First-principles data

TiSi$_2$O$_6$ (C222, no. 21), shear strain of +3% between the [001] and [100] directions
functional: PET-OMat-S (machine-learned potential)
energy relative to the unstrained cell: 0.906 meV/atom
shear stress: 0.636 GPa

SnSiO$_4$ (Imm2, no. 44)
functional: DFT (PBE)
density: 2.704 g/cm³
mean distance to the nearest neighbour: 1.704 Å
lattice constant a: 5.757 Å
lattice constant b: 9.187 Å
lattice constant c: 9.789 Å
mean distance from the Sn site to its 4 nearest neighbours: 1.944 Å

PbHfO3 (Amm2)
functional: DFT (PBE)
energy of formation: -2.6 eV/atom

Mo$_3$NbS$_8$ (Imm2, no. 44), -2.4% strain applied along the [100] axis
functional: GFN1-xTB (tight binding)
theoretical band gap: 0.0 eV